Within r2SCAN meta-GGA, Sc6InGaN8 [#160] is found to have a frequency of the lowest Γ-point optical mode (negative values denote imaginary frequencies) of 68.65 cm^-1, a direction-averaged lattice contribution to the thermal conductivity at room temperature of 8.554 W m⁻¹ K⁻¹, a 300 K lattice thermal conductivity (LTC) transverse to the c axis of 9.849 W m⁻¹ K⁻¹ and a Tr(κ_L)/3 at room temperature with zero isotopic mass variance of 8.571 W m⁻¹ K⁻¹.